KTlSn2Br6 (R3) | LDA (VWN) (remark: doubtful: it includes the strain energy of another functional's geometry) | alloy formation enthalpy from the R3c parent compounds TlSnBr3 and KSnBr3 -0.036 meV per atom